First-principles data

* α-silicon nitride, neutral Si-site vacancy (site 2 of 2), in the nitrogen-rich limit, using a cell of 28 atoms: GGA-PBE (remark: doubtful: the cell, or its vacuum, may be too small for this result) ΔEf 8.26 eV
* Al2Ga2N3P (Pmm2), neutral N-site vacancy (site 2 of 3), 32-atom cell, chemical potentials of the pure elements: SevenNet-l3i5 (machine-learned potential) ΔEf 3.30 eV
* MoSSe3W (P3m1), neutral Mo self-interstitial, 24-atom cell, chemical potentials of the pure elements: DFT-LDA (remark: doubtful: it includes the strain energy of another functional's geometry) ΔEf 3.80 eV
* HfTiN2 (P-6m2), neutral N vacancy, 36-atom cell, from the pure elements: PET-OMat-S (machine-learned potential) ΔEf 3.22 eV
* GdNaO2 (I4_1/amd), neutral O-site vacancy, 32-atom cell, chemical potentials of the pure elements: SevenNet-l3i5 (machine-learned potential) ΔEf 6.85 eV
* Mo2S3Te (P3m1), neutral Mo antisite on the Te site, 24-atom cell, chemical potentials of the pure elements: rVV10 ΔEf 3.31 eV
* CsCl-type TaW, neutral Ta-site vacancy, in the tantalum-rich limit, using a cell of 32 atoms: SevenNet-l3i5 (machine-learned potential) ΔEf 3.53 eV
* Pt3Se5Te (P3m1), neutral Se-site vacancy (site 5 of 5), 36-atom cell, chemical potentials of the pure elements: r²SCAN (remark: doubtful: it includes the strain energy of another functional's geometry) ΔEf 1.76 eV
* CoSi2 (cobalt disilicide) (R-3m), neutral Si self-interstitial, 24-atom supercell at -2.25% equibiaxial strain parallel to (111), Si-rich growth conditions: revPBE (remark: doubtful: it includes the strain energy of another functional's geometry) ΔEf 3.17 eV
* AlAsGa3P3 (R3m), neutral As-site vacancy, 32-atom cell, chemical potentials of the pure elements: SevenNet-l3i5 (machine-learned potential) ΔEf 2.83 eV
* HfZrO3S (Pmm2), neutral Zr interstitial, 24-atom cell, from the pure elements: GGA-PBE (remark: doubtful: it includes the strain energy of another functional's geometry) ΔEf 1.13 eV
* Cd2PbSe6Zn3 (Cm), neutral Cd-site vacancy (site 2 of 2), 36-atom cell, chemical potentials of the pure elements: GGA-PBE ΔEf 2.14 eV